Simulation summary

rhombohedral Li<sub>3</sub>Ga<sub>2</sub> [R-3m] by optB88-vdW → density of states within about 0.2 eV of the Fermi energy 0.196 states/eV per atom
cubic SrS [Fm-3m], fixed SrSe cell by PBEsol → mean NN distance 3.104 angstrom, avg. NN distance at the S site (6 neighbors) 3.104 angstrom
cubic Ti<sub>4</sub>Ir<sub>7</sub>Ge<sub>6</sub> [Im-3m] by PET-OMat-S (machine-learned potential) → formation energy -0.6 eV per atom
Ga3AlAs4 [Cm], -0.5% biaxial strain in the (001) plane by MACE-MPA-0 (machine-learned potential) → energy relative to the unstrained structure 0.413 meV atom⁻¹, avg. in-plane stress (+ = tension) -0.565 GPa
Cu3Au-type Ni<sub>3</sub>Mn, (111) biaxial strain, ε = +0.5% by PBE → density of states within about 0.2 eV of the Fermi energy 1.038 states/eV per atom, near-E<sub>F</sub> spin polarization 9.61 %, largest on-site spin moment 3.051 μ_B; vs experiment: unstrained Ni3Mn (Cu3Au type, ordered, Pm-3m): ordered moment = 3.18 μB (for Mn, 298 K, neutron diffraction)
CuCoAl2 [P4/mmm] by SevenNet-l3i5 (machine-learned potential) (remark: doubtful: it relaxed to a cell whose proportions differ from the given one's by over 8%) → elastic modulus C<sub>44</sub> 71.61 GPa, Hill-averaged Poisson ratio 0.346, longitudinal wave speed c<sub>L</sub> in a polycrystal 6.235 km s⁻¹, shear sound speed (polycrystalline) 3.029 km s⁻¹, Debye temperature from elastic wave velocities 433.1 K
trigonal InPN<sub>2</sub> [P3m1], fixed InBN<sub>2</sub> cell by PBE → density of states within about 0.2 eV of the Fermi energy 0.420 states/eV per atom, average Fermi velocity 3.284 10⁵ m/s
monoclinic AgCu<sub>4</sub>NiSn<sub>2</sub> [Pm], +1.6% (010) biaxial strain, out-of-plane dimension fixed by PBEsol → theoretical band gap E<sub>g</sub> 0.0 eV
MnCoPd2 [Pmmm], +2.4% biaxial strain in the (100) plane by PBEsol → magnetic moment 1.6 μB per atom
delta-WN by PBE → formation energy -0.1 eV per atom; vs experiment: formation enthalpy = -24.5 kJ/mol (δ, WC-type, 298 K)
orthorhombic ZrTiNbN<sub>3</sub> [Imm2] by PBEsol → mean atomic volume 11 Å^3/atom
monoclinic Ti<sub>3</sub>NbO<sub>8</sub> [P2/m], +3% (100) biaxial strain, out-of-plane dimension fixed by PBE (remark: doubtful) → density of states within about 0.4 eV of the Fermi energy 0.395 states/eV per atom
trigonal ordered In<sub>0.5</sub>Ga<sub>0.5</sub>N [P3m1], (0001) biaxial strain, ε = -1% by SevenNet-l3i5 (machine-learned potential) (remark: without LO-TO splitting) → maximum zone-center phonon frequency (no LO-TO splitting) 613 cm^-1
hexagonal In<sub>2</sub>GaAlO<sub>6</sub> [P-6m2] by MACE-MPA-0 (machine-learned potential) → isotropic shear modulus μ (Hill approximation) 77.39 GPa, E<sub>Hill</sub> 201.2 GPa, elastic modulus C<sub>11</sub> 255.0 GPa, elastic modulus C<sub>12</sub> 135.3 GPa, elastic modulus C<sub>13</sub> 114.9 GPa, elastic modulus C<sub>33</sub> 269.1 GPa
rhombohedral TaSSe [R3m] by optB88-vdW → density of states within about 0.2 eV of the Fermi energy 0.814 states/eV per atom, average Fermi velocity 2.516 10⁵ m/s
GeSi2O6 [C222], at 12 GPa by PBE → a 5.063 angstrom, density 3.050 g/cm³, mean NN distance 1.619 angstrom, shortest Si nearest-neighbour distance 1.597 angstrom, maximum distance from Si to its first-shell neighbors 1.612 angstrom, ΔV/V -9.983 %
monoclinic Al<sub>6</sub>As<sub>5</sub>Sb [Cm] by PBE → theoretical band gap E<sub>g</sub> 1.0 eV
monoclinic ordered WS<sub>1.25</sub>Se<sub>0.75</sub> [Pm], Pm ordering, 25% unlike pairs by GFN1-xTB (tight binding) → mean atomic volume 18 Å^3/atom
tetragonal Fe<sub>3</sub>Ni<sub>4</sub>Pt [I4/mmm] by r2SCAN (remark: doubtful: it includes the strain energy of another functional's geometry) → formation energy -0.1 eV per atom
CLYC (Cs<sub>2</sub>LiYCl<sub>6</sub>), +2% strain applied along the [110] axis by PBEsol → static dielectric constant 11
CdSeMoO<sub>6</sub>, 2D sheet, +1% in-plane biaxial strain by PBEsol → electron affinity (EA) 5.1 eV
tetragonal TaCuCo<sub>2</sub> [P4/mmm] by r2SCAN (remark: doubtful: it includes the strain energy of another functional's geometry) → formation energy 0.0 eV per atom
rhombohedral ordered Mg<sub>0.75</sub>Zn<sub>0.25</sub>O [R-3m], +1% uniaxial deformation along [11-20], cell otherwise fixed by r2SCAN → theoretical minimum direct band gap 4.058 eV
TaN [Fm-3m], on the lattice of ZrN by PBEsol → Hill-averaged Poisson ratio 0.331, longitudinal wave speed c<sub>L</sub> in a polycrystal 4.725 km s⁻¹, shear sound speed (polycrystalline) 2.377 km s⁻¹, Debye temperature from elastic wave velocities 348.4 K